Compound & Symmetry & System & Method & Remark & Result & experiment \\
\hline
monoclinic BaBe₂P₂O₈ & P2₁/c & element: Ba & a learned potential, harmonic, on a structure that the potential relaxed and DFT didn't & - & lowest zone-center optical phonon frequency (MLIP, imaginary shown as negative) 73 cm⁻¹; highest zone-centre mode wavenumber from an ML force field neglecting LO/TO splitting 1218 cm⁻¹; minimum phonon frequency over cell-doubling q-points with a machine-learned interatomic potential (negative values denote imaginary frequencies) 55 cm⁻¹; most negative phonon frequency (MLIP, 0 if no imaginary modes) 0 cm⁻¹; phonon ω_max (MLIP) 1252 cm⁻¹; ⟨ωph⟩ (ML potential) 552 cm⁻¹ & - \\
hexagonal CuRa₂SbF₂ & P6₃/mmc & - & PBEsol & - & theoretical direct band gap 0.24 eV & - \\
monoclinic BiBr₃ (bismuth bromide) & C2/m & - & r2SCAN+rVV10 & without LO-TO splitting & highest optical phonon frequency at Γ 168 cm⁻¹ & - \\
rhombohedral InScSi₂Se₆ & R3 & - & r2SCAN+rVV10 & - & heat of formation -0.9 eV atom⁻¹ & - \\
rhombohedral Hg₃BO₃ & R3̄ & - & r2SCAN with independent particles and HSE06's gap, at 589 nm & - & birefringence at 589 nm (if below the direct band gap) 0.408; refractive index at 589 nm (for photon energies below the direct gap) 2.64 & - \\
orthorhombic Ni₃Rb₂S₄ & Fmmm & temperature: 600, bands: hse06, doping: 21 & Boltzmann transport at a constant relaxation time (r2SCAN's bands fitted to HSE06's, with spin-orbit coupling) & - & thermopower at 600 K for hole doping of 10²¹ cm⁻³ within the constant scattering time approximation 116 uV/K; conductivity effective mass m*c at 600 K for a hole concentration of 10²¹ cm⁻³ 1.50 m0; p-type Fermi surface complexity factor Nv*K* (10²¹ cm⁻³, 600 K) 1.7; maximum p-type power factor at 600 K (τ = 10 fs) 29.0 μW/(cm K²); doping-optimized p-type power factor along the most favorable axis at 600 K for a 10 fs scattering time 43.5 μW/(cm K²); p-type power factor anisotropy at 600 K (best-axis peak over worst-axis value at the same doping) 575.6 & - \\
ilmenite-type zinc metatitanate & - & - & HSE06 & - & theoretical direct band gap 4.78 eV & band gap = 3.1 eV \\
cubic HgMgLi₂ & F4̄3m & - & r²SCAN & - & average volume per atom 18 Å3/atom & - \\